We ran r²SCAN+rVV10 on BiSbNb<sub>2</sub>Cl<sub>16</sub> (C2, #5) (remark: doubtful: it includes the strain energy of another functional's geometry) and found that its energy of mixing from BiNbCl8 and SbNbCl8 in the P2 structure is 0.043 meV/atom.